We ran r²SCAN-D4//ωB97X-D3(BJ) on electron-impact polar dissociation of TeF gas to F⁻ + Te⁺ (remark: not checked against measurements) and found that its thermochemical threshold Eth(0 K) is 9.26 eV. We ran vdW-DF2 on atomic N/Ru(0001), clean surface (coverage 0.99 per nm²) and found that its shortest interfacial N-Ru bond, adsorbate N to substrate Ru is 1.96 Å. When a surface O atom (bonded to H and 3 Ti; level with the surface's top heavy atom; one of 4 alike) of TiN(111), with a full layer of O in the places of the next N, and H on one O in three is calculated with r²SCAN on r²SCAN+rVV10 geometries (remark: an idealized termination), the Bader atomic charge q(O) in the electronic ground state is -1.36 e and the Bader charge of O with the core hole (hole charge included) is -0.88 e. We ran DFT-r2SCAN on a Zn atom (bonded to 4 O; 2.96 Å from the defect) at interstitial H (charge +1; as a hydroxyl; nearest metals Zn at 2.5 Å, Ga at 2.7 Å, In at 2.8 Å, Zn at 2.9 Å and Zn at 3.0 Å) in amorphous InGaZnO₄ with a low mass density of 5.53 g cm⁻³ (remark: such values missed their lab check; a learned potential made the glass) and found that its ⁶⁷Zn quadrupole coupling constant (C_Q) is -24.2 MHz and its asymmetry parameter of the nuclear quadrupole interaction is 0.31.